Within revPBE, a (111)-oriented film of LiAl$_3$ (about 12 Å thick, with In for the outermost Al) is found to have a mean density of states in a window of roughly ±0.2 eV centred on E$_F$ of 0.393 states/eV per atom. Within GGA-PBEsol, the anti-NiAs-type NbN (11$\bar{2}$0) surface (8.9 Å film) is found to have a mean density of states in a window of roughly ±0.2 eV centred on E$_F$ of 0.406 states/eV per atom. the AuCuSb$_2$ (10$\bar{1}$0) surface (No. 164) (14.8 Å film) was studied in LDA (remark: doubtful), where its mean density of states in a window of roughly ±0.2 eV centred on E$_F$ equals 0.335 states/eV per atom. Within GGA-PBEsol, a (11$\bar{2}$0)-oriented film of SrSi$_2$ (about 10 Å thick, with Ca for the outermost Sr) (remark: doubtful) is found to have a mean density of states in a window of roughly ±0.2 eV centred on E$_F$ of 0.281 states/eV per atom. the Ni (110) surface (13.5 Å film) was studied in GGA-PBEsol, where its mean density of states in a window of roughly ±0.2 eV centred on E$_F$ equals 1.728 states/eV per atom, its spin polarization around the Fermi energy equals -79.83 % and its highest spin magnetic moment among all atomic sites equals 0.776 Bohr magnetons. Within GGA-PBEsol, the FeCoMn$_2$ (110) surface (No. 216) (4.0 Å film) (remark: doubtful) is found to have a mean density of states in a window of roughly ±0.2 eV centred on E$_F$ of 0.698 states/eV per atom and a spin polarization around the Fermi energy of -20.59 %. Within GGA-PBE, the MoAl$_{12}$ (001) surface (No. 204) (7.6 Å film) is found to have a mean density of states in a window of roughly ±0.2 eV centred on E$_F$ of 0.396 states/eV per atom. PtNiGeSi (Pmn21) was studied in GGA-PBE, where its mean density of states in a window of roughly ±0.2 eV centred on E$_F$ equals 0.311 states/eV per atom. Within GGA-PBEsol, the ordered Zr$_{0.5}$Ti$_{0.5}$N (11$\bar{2}$0) surface (No. 187) (6.1 Å film) is found to have a mean density of states in a window of roughly ±0.2 eV centred on E$_F$ of 0.591 states/eV per atom. Within r²SCAN, the RuNi (110) surface (No. 123) (7.3 Å film) is found to have a mean density of states in a window of roughly ±0.2 eV centred on E$_F$ of 1.594 states/eV per atom. Within LDA, the In$_2$SbBi (010) surface (No. 11) (7.2 Å film) (remark: doubtful) is found to have a mean density of states in a window of roughly ±0.2 eV centred on E$_F$ of 0.517 states/eV per atom. Within r²SCAN, the Ir (001) surface (3.8 Å film) is found to have a mean density of states in a window of roughly ±0.2 eV centred on E$_F$ of 1.779 states/eV per atom.